Simulation summary

Calculations on the Al(C2H5)2I* → Al(C2H5)2* + I* step on a η2-CuAl(001) slab with Al/Cu termination, Miller indices referred to axes b < c < a with r2SCAN+rVV10//rev-vdW-DF2 (remark: the same calculation in rev-vdW-DF2 missed its lab check; the saddle has no imaginary mode on a rigid slab) yield an activation barrier from the adsorbed reactant of 0.42 eV and an energy of the transition state relative to the gas-phase reactant of -1.64 eV.
With rev-vdW-DF2, we obtain for the reaction IrCp(CO)2* → Ir(cyclo[CCHCHCHCH])(CO)2* + H* on Ir(111) precovered with 1.9 (Cp) per nm² (1.61 nm² cell) (remark: this method missed its lab check on clean surfaces' barriers; an adsorbate's ring lies on the surface, and has nearly left its metal; the layer has a lower arrangement that the search missed) an activation barrier from the adsorbed reactant of 0.58 eV.
Calculations on the reaction SiH3CH3* → SiH2CH3* + H* on Si-terminated MnP-type RhSi(011) (axes b < a < c) precovered with 4.4 CH2CHCH2 per nm² (1.58 nm² cell) with RPBE//rev-vdW-DF2 (remark: the barrier may be too high, as the path starts above the reactants' lowest state; the saddle is mainly another motion than the bond's breaking; the reactant is unbound in this method, so this means little) yield an activation barrier from the adsorbed reactant of 1.98 eV.
With rev-vdW-DF2, we obtain for the reaction Co(Me-amd)2* → Co(Me-amd)* + Me-amd* on Co/Si-terminated CoSi(100) precovered with 2.6 N(CH3)2 per nm² (1.56 nm² cell, Me-amd: N,N'-dimethylacetamidinate) (remark: this method missed its lab check on clean surfaces' barriers; a lower path may have been missed; DFT didn't follow the whole path) an activation barrier from the adsorbed reactant of 0.19 eV and an energy of the transition state relative to the gas-phase reactant of -2.53 eV.
Calculations on the reaction CH2NH* → CH2* + NH* on Al/Cu-terminated θ-CuAl2(101) with optB88-vdW//rev-vdW-DF2 (remark: the same calculation in rev-vdW-DF2 missed its lab check) yield an activation barrier from the adsorbed reactant of 1.35 eV and an energy of the transition state relative to the gas-phase reactant of -0.36 eV.
With optB88-vdW//rev-vdW-DF2, we obtain for the surface reaction Mo(CH2CHCHCH2)3_ads → Mo(CH2CHCHCH2)2(CH2CHCHCH)_ads + H_ads on Mo(110) with 1.7 × 10¹⁴ cm⁻² of preadsorbed CH2CHCHCH2 (1.75 nm² cell) (remark: the same calculation in rev-vdW-DF2 missed its lab check on clean surfaces' barriers) an activation barrier from the adsorbed reactant of 0.20 eV.
Calculations on the O-transfer step from adsorbed CF3C(O)O to the Rh(100) surface, CF3C(O)O* → CF3CO* + O* with RPBE//rev-vdW-DF2 yield an activation barrier from the adsorbed reactant of 1.19 eV.
With RPBE//rev-vdW-DF2, we obtain for the reaction Ru(dmbd)* → Ru(CH3C(CH)C(CH2)CH3)* + H* on Ru/Si-terminated CsCl-type RuSi(110) precovered with 14.4 Si per nm² (0.97 nm² cell, dmbd: 2,3-dimethylbutadiene) (remark: the barrier may be too high, as the path starts above the reactants' lowest state; the surface itself rearranges; the layer rearranges into a higher form than its reference, and a lower one may exist; the barrier may be too low, as DFT didn't follow the whole path) an activation barrier from the adsorbed reactant of 1.99 eV.
With rev-vdW-DF2, we obtain for the loss of one Cl atom from adsorbed RuCl(CO)3 to the Al/Ru-terminated RuAl(110) surface, leaving Ru(CO)3* and Cl* (remark: this method missed its lab check) an activation barrier from the adsorbed reactant of 0.43 eV.
With optB88-vdW//rev-vdW-DF2, we obtain for NH3(a) → NH2(a) + H(a) on Ru(10-15) precovered with 0.6 p-cymene/nm² (1.69 nm² cell, cymene: p-cymene) (remark: the same calculation in rev-vdW-DF2 missed its lab check on clean surfaces' barriers; the barrier may be too high, as the path starts above the reactants' lowest state; the search may have missed a lower arrangement of the layer) an activation barrier from the adsorbed reactant of 0.88 eV and a reverse activation barrier from the separately adsorbed products of 1.59 eV.
Calculations on CH2CC(ads) → CH2(ads) + C2(ads) on NiAl(100) with Al termination with optB88-vdW//rev-vdW-DF2 (remark: the same calculation in rev-vdW-DF2 missed its lab check) yield an activation barrier from the adsorbed reactant of 1.64 eV.
With optB88-vdW//rev-vdW-DF2, we obtain for the reaction Ni(CH3NC(CH3)NCH2)(Me-amd)* → Ni(Me-amd)* + CH3NC(CH3)NCH2* on Ni(111) (Me-amd: N,N'-dimethylacetamidinate) (remark: the same calculation in rev-vdW-DF2 missed its lab check; the barrier may be too low, as DFT didn't follow the whole path; DFT didn't follow the whole path) an activation barrier from the adsorbed reactant of 0.97 eV.